DFT results

bare rutile TiO2(110), ordered monolayer of the phosphonic acid C12H24F3O3P (R-PO(OH)2 → RPO3H* + H*, R = 12,12,12-trifluorododecyl, H* on a surface anion) by rev-vdW-DF2 (remark: not checked against measurements; sensitive to the slab's thickness; a small difference, which magnifies errors; at one density or more, not every molecule is bonded to the surface; at one density or more, protons moved, so the layer isn't quite the equation's product) => energy change per molecule added on taking the packing density from 3.49 to 3.92 per nm² (negative if energy is released) -1.2 eV